DFT results

compound	space group	case	method	result
CsKLi<sub>2</sub>ZrSe<sub>4</sub>	P2	-3% [100] uniaxial strain	DFT-PBEsol	static dielectric constant 10.5
TiMoSi	Ima2	-	r²SCAN+D3(BJ)+SOC	volume 14.6 Å³ per atom